Simulation summary

the gas-phase conversion of WOF4 to WO(N(CH3)2)F3 by SiH3N(CH3)2 with SiH3F as the byproduct was studied in ωB97M-V//ωB97X-D3(BJ) (remark: not checked against measurements), where its enthalpy of reaction at 298 K equals -49.6 kJ/mol, its reaction Gibbs free energy (T = 100 °C, p = 1 bar) equals -48.2 kJ/mol, its reaction Gibbs free energy (T = 200 °C, p = 1 bar) equals -47.1 kJ/mol, its reaction Gibbs free energy (T = 300 °C, p = 1 bar) equals -45.9 kJ/mol and its reaction Gibbs free energy (T = 400 °C, p = 1 bar) equals -44.5 kJ/mol.
Within PBEsol ΔSCF on r2SCAN geometries, a defect pair of substitutional Cl on the O site and a H interstitial defect in cuprite Cu2O (charge 0, atom: Cu with 1 O at 1.96 Å, 1 Cl at 2.19 Å and 2 Cu at 2.41 to 2.52 Å, part of the defect) (remark: such values missed their lab check, which had only other elements) is found to have a ΔEB(Cu 2p) relative to the perfect crystal of -0.14 eV.